First-principles data

compound  space group  case  method  remark  result
AuIn2  Fm-3m, #225  uniaxially strained by -0.75% along [111]  r2SCAN+SOC  -  D(E) averaged from about 0.2 eV below to about 0.2 eV above EF 0.326 states/eV per atom; Fermi-surface average of vF 11.49 10⁵ m/s; strain-induced change in total energy 0.108 meV/atom; axial stress under uniaxial loading (tensile positive) -0.374 GPa
PdCd2  C2/m  -  SG4  -  D(E) averaged from about 0.2 eV below to about 0.2 eV above EF 0.367 states/eV per atom
La3In2Ga  P-3m1, #164  -0.8% (11-20) biaxial strain  DFT (LDA)  -  D(E) averaged from about 0.2 eV below to about 0.2 eV above EF 0.591 states/eV per atom
SrVS3  Pm-3m  on the lattice of SrSiS3  SCAN  -  D(E) averaged from about 0.2 eV below to about 0.2 eV above EF 0.658 states/eV per atom; spin polarisation of the electronic states near the Fermi level 81.29 %; maximum local spin moment 1.118 Bohr magnetons
ordered Hf1.5Zr0.5C  Pm, #6  +2% strain along the [010] axis, no transverse cell relaxation  WC  -  D(E) averaged from about 0.2 eV below to about 0.2 eV above EF 0.570 states/eV per atom
Ti2SnSe6  P-31m, #162  -  rev-vdW-DF2  -  D(E) averaged from about 0.2 eV below to about 0.2 eV above EF 0.404 states/eV per atom
YCo2NiGa4  R-3m, #166  uniaxially strained by -0.5% along [0001]  DFT-PBEsol  -  D(E) averaged from about 0.2 eV below to about 0.2 eV above EF 0.575 states/eV per atom; strain-induced change in total energy 0.159 meV/atom; axial stress under uniaxial loading (tensile positive) -0.712 GPa
GeSSe  P2, #3  -  DFT (LDA)  -  D(E) averaged from about 0.2 eV below to about 0.2 eV above EF 0.141 states/eV per atom; Fermi-surface average of vF 3.881 10⁵ m/s; Hill-averaged shear modulus GH 16.28 GPa; aggregate Young's modulus Y (VRH) 42.39 GPa; Poisson's ratio (Hill) 0.302
HfFeGa2  Cmcm, #63  -  DFT-r2SCAN  -  D(E) averaged from about 0.2 eV below to about 0.2 eV above EF 0.411 states/eV per atom; spin polarisation of the electronic states near the Fermi level -49.50 %; maximum local spin moment 2.106 Bohr magnetons
ZnRhCo2C  P4/mmm, #123  -  rSCAN  -  D(E) averaged from about 0.2 eV below to about 0.2 eV above EF 0.570 states/eV per atom; spin polarisation of the electronic states near the Fermi level -0.78 %; maximum local spin moment 1.137 Bohr magnetons
ZrRh4Au4  I4/mmm, #139  -  DFT (LDA)  -  D(E) averaged from about 0.2 eV below to about 0.2 eV above EF 1.071 states/eV per atom
Rh2B3  P6_3/mmc, #194  -  DFT-r2SCAN  -  D(E) averaged from about 0.2 eV below to about 0.2 eV above EF 0.386 states/eV per atom
NiMo2Si2  C2/m, #12  -  DFT-PBEsol  -  D(E) averaged from about 0.2 eV below to about 0.2 eV above EF 0.590 states/eV per atom
SrCaIrGaO6  Cm  +2% uniaxial strain along [001], other dimensions held  DFT-r2SCAN  doubtful: two programs disagree under PBEsol  D(E) averaged from about 0.2 eV below to about 0.2 eV above EF 0.355 states/eV per atom; spin polarisation of the electronic states near the Fermi level -97.82 %
Mg5Zn  Amm2, #38  +3% (100) biaxial strain  DFT-PBEsol  -  D(E) averaged from about 0.2 eV below to about 0.2 eV above EF 0.351 states/eV per atom; strain-induced change in total energy 9.947 meV/atom; average in-plane normal stress (+ tensile, − compressive) 2.339 GPa
Re3Se2Te4  P-6m2, #187  -  optB86b-vdW  -  D(E) averaged from about 0.2 eV below to about 0.2 eV above EF 0.930 states/eV per atom; spin polarisation of the electronic states near the Fermi level 18.61 %; maximum local spin moment 0.588 Bohr magnetons
SrAg2Ga3  P6/mmm, #191  -  TPSS  -  D(E) averaged from about 0.2 eV below to about 0.2 eV above EF 0.289 states/eV per atom
Al2Zr2Se3S3  Pm  on the lattice of Sc2Zr2Se3S3  DFT-HSE06  -  D(E) averaged from about 0.2 eV below to about 0.2 eV above EF 0.233 states/eV per atom
TiNbMn4  F-43m, #216  -  TASK  doubtful  D(E) averaged from about 0.2 eV below to about 0.2 eV above EF 0.606 states/eV per atom; spin polarisation of the electronic states near the Fermi level -50.56 %; maximum local spin moment 3.192 Bohr magnetons
Zn2PtSn  Cmc2_1, #36  -  DFT-PBEsol  -  D(E) averaged from about 0.2 eV below to about 0.2 eV above EF 0.319 states/eV per atom
Mg2Y6N  Fm-3m, #225  -2.4% (001) biaxial strain  PBEsol+D3(BJ)  -  D(E) averaged from about 0.2 eV below to about 0.2 eV above EF 1.177 states/eV per atom; strain-induced change in total energy 9.886 meV/atom; average in-plane normal stress (+ tensile, − compressive) -2.669 GPa
S  I4/mmm  -  r2SCAN+D3(BJ)  -  D(E) averaged from about 0.2 eV below to about 0.2 eV above EF 0.309 states/eV per atom; Fermi-surface average of vF 9.292 10⁵ m/s
NiGaGe2O6  R3, #146  in the NiGaPb2O6 lattice  TM  -  D(E) averaged from about 0.2 eV below to about 0.2 eV above EF 0.239 states/eV per atom; spin polarisation of the electronic states near the Fermi level -26.10 %; maximum local spin moment 1.608 Bohr magnetons
PtAu4Mg4  I4/mmm, #139  in the PtAu4Ag4 lattice  DFT-r2SCAN  -  D(E) averaged from about 0.2 eV below to about 0.2 eV above EF 0.360 states/eV per atom